First-principles data

When MnPd5 (C2/m, no. 12) is calculated with HSE06 (remark: not the ground state), the calculated band gap is 0.00 eV.
When the (001) surface of Ba3Au4Cu2 (C2/m) (8.7 Å film) is calculated with HSE06, the calculated band gap is 0.00 eV.
When LaAgO (P4/nmm, no. 129) is calculated with r²SCAN-L, the calculated band gap is 0.00 eV.
When HfTeH2 (R3m) is calculated with MS0, the calculated band gap is 0.58 eV.
We ran vdW-DF-C09 on Mo3Zn2N (P4132) and found that its calculated band gap is 0.00 eV.
We ran TPSS on Zr3NbTi2Ge4 (Amm2, no. 38) and found that its calculated band gap is 0.00 eV.
We ran BEEF-vdW on a (311) film of IrSn2 (≈8 Å thick, Sn → Ge substitution at the outermost Sn sites) and found that its calculated band gap is 0.00 eV.
When the (110) facet of cubic Mn2FeGa (thickness t = 6.0 Å) is calculated with HISS, the calculated band gap is 0.00 eV.
We ran HSE06 on the (110) facet of Sr3CaS4 (P4/mmm, no. 123) (thickness t = 8.8 Å) and found that its calculated band gap is 3.58 eV.
We ran HSE06 on the (110) facet of elpasolite Rb2NaNiF6 (thickness t = 5.9 Å) and found that its calculated band gap is 3.47 eV.
We ran HSE06 on La2Co2O5 (C2/c) and found that its calculated band gap is 2.62 eV.
When a (001) film of BaNiSi (~8 Å thick, indexed on the ordered crystal's axes, outermost Si replaced by Pb) is calculated with r2SCAN, the calculated band gap is 0.00 eV.